DFT results

transition-state theory on ωB97M-V//r2SCAN+rVV10 (no better than guessing on published processes) predicts that the initial uptake of (tert-butyl)phosphine with no inhibitor on fully Cl-terminated Si₀.₅Ge₀.₅(100)-(2×1), every dimer atom bearing one Cl, relative to amorphous SiO₂ carrying 4.1 OH per nm² (precursor partial pressure 10 Pa) (remark: r2SCAN+rVV10 missed its lab check on sticking probabilities; first steps on ideal surfaces, not a film's selectivity; one patch of a glass that a learned potential made; the limits are for a further step that takes 1 s or no time; the slab has a lower form; this approach missed its lab check on selectivity; uptake on Cl-terminated SiGe may be too low; uptake on SiO2 may be too low) has a lower limit of log10 of the uptake rate on Cl-terminated SiGe over that on SiO2 (400 °C) of 13.2, a lower limit of log10 of the uptake rate on Cl-terminated SiGe over that on SiO2 (500 °C) of 11.6, a lower limit of log10 of the uptake rate on Cl-terminated SiGe over that on SiO2 (600 °C) of 10.4, a upper limit of log10 of the uptake rate on Cl-terminated SiGe over that on SiO2 (400 °C) of 15.1, a upper limit of log10 of the uptake rate on Cl-terminated SiGe over that on SiO2 (500 °C) of 13.3 and a upper limit of log10 of the uptake rate on Cl-terminated SiGe over that on SiO2 (600 °C) of 11.9.